- Cu7GaSi2 (space group I4/mmm), Li_Ga, 1 in 5: PET-OMat-S (machine-learned potential) energy of substitution 0.1 eV
- Mo2CoNiSi2 (space group R3m), Sb substituting for Si (4-fold site), 1 in 8: r²SCAN+rVV10+SOC (remark: doubtful: it includes the strain energy of another functional's geometry) energy of substitution 0.9 eV
- V6AlGe (space group Pm-3), As substituting for Ge, 1 in 4: MACE-MPA-0 (machine-learned potential) energy of substitution -0.2 eV
- chalcopyrite MgSiP2 (space group I-42d), Sn substituting for Mg, 1 in 10: HSE06 hybrid DFT (remark: doubtful: it includes the strain energy of another functional's geometry) energy of substitution 3.1 eV
- Li2InGaSe4 (space group I-4), Pb_Ga, 1 in 5: r²SCAN+rVV10 energy of substitution 1.7 eV
- Y3Sc4N7 (space group R-3m), Sr_Y (site 1 of 2), 1 in 9: SCAN+rVV10 (remark: doubtful: it includes the strain energy of another functional's geometry) energy of substitution 4.0 eV
- NbRhSi (space group Pnma), Au_Rh, 1 in 8: DFT (PBEsol) energy of substitution 1.6 eV
- AuAg8In3 (space group P3m1), Cd_Ag (site 7 of 8), 1 in 32: SevenNet-0 (machine-learned potential) energy of substitution -0.2 eV
- Pd6CuIn (space group P4/mmm), Zn_Pd (next to 2 Cu, 2 In and 8 Pd), 1 in 24: HSE06 hybrid DFT energy of substitution -1.2 eV
- LaBS3 (space group C2/m), Si substituting for B, 1 in 8: r2SCAN meta-GGA energy of substitution 0.9 eV
- lead dioxide (space group Pnma), Na_Pb, 1 in 8: r²SCAN+SOC (remark: doubtful: it includes the strain energy of another functional's geometry) energy of substitution 4.3 eV
- CaRhIn4 (space group Pmma), Pb_In (next to 2 Ca, 8 In and 2 Rh), 1 in 16: HSE06 hybrid DFT (remark: doubtful: it includes the strain energy of another functional's geometry) energy of substitution 0.5 eV